In at an Ru site in a-Ru72B28, mean over sites / DFT-r2SCAN (remark: not checked against measurements; a learned potential made the glass; some hops differ from the host atom's; sites were chosen for an easy hop of the host's atom) / solute–vacancy binding energy for an adjacent Ru vacancy (positive = attraction) 0.56 eV
Sn at an Ru site in a-Ru70Ta30, mean over sites / DFT-r2SCAN (remark: not checked against measurements; a learned potential made the glass; sites were chosen for an easy hop of the host's atom) / solute–vacancy binding energy for an adjacent Ru vacancy (positive = attraction) 0.68 eV
Be at an Ru site in a-Ru72B28, mean over sites / RPBE on r2SCAN geometries (remark: not checked against measurements; a learned potential made the glass; sites were chosen for an easy hop of the host's atom) / solute–vacancy binding energy for an adjacent Ru vacancy (positive = attraction) -0.20 eV / migration energy for exchange with a neighbouring Ru vacancy 0.47 eV
Re at an Ru site in a-Ru46W28N26, mean over sites / RPBE on r2SCAN geometries (remark: not checked against measurements; a learned potential made the glass; only 2 sites gave a value; sites were chosen for an easy hop of the host's atom) / solute–vacancy binding energy for an adjacent Ru vacancy (positive = attraction) -0.04 eV / migration energy for exchange with a neighbouring Ru vacancy 1.18 eV / ΔQ relative to Ru self-diffusion (ΔEm − Eb, vacancy mechanism, Eb > 0 for attraction) 0.36 eV
Be at an Ru site in a-Ru50Ta50, mean over sites / RPBE on r2SCAN geometries (remark: not checked against measurements; a learned potential made the glass; only 2 sites gave a value; sites were chosen for an easy hop of the host's atom) / solute–vacancy binding energy for an adjacent Ru vacancy (positive = attraction) -0.47 eV / migration energy for exchange with a neighbouring Ru vacancy 0.58 eV